DFT results

Calculations on rhombohedral terbium metaborate in R3 with DFT-PBE yield a shear modulus μ of 90.6 GPa and an E of 229 GPa.